- AlGa₃S₆ [Cm]: DFT (LDA) (remark: doubtful: it includes the strain energy of another functional's geometry) formation energy referenced to the I41md phases of Ga₂S₃ and Al₂S₃ 1.593 meV/atom